{"compound": "Nb2O5 (amorphous)", "system": "reaction Nb-O + HCl → Nb-Cl + H-O of one molecule with one Nb-O bond, post-reaction structure for a 1.94 Å scissile bond chosen as representative, where the attacked niobium had 7 O ligands and the leaving oxygen bound 2 Nb at 166° to the bond", "method": "r²SCAN+rVV10", "remark": "a learned potential made the glass; other bonds change too; the molecule falls apart with no barrier; the attacked bond doesn't fully break", "Nb–O distance (attacked atom to leaving atom) [angstrom]": 2.15, "distance between the attacked Nb and the Cl of the molecule [angstrom]": 2.63, "distance between the Cl of the molecule and the transferred H [angstrom]": 3.22, "r(leaving O···transferred H) [angstrom]": 1.00}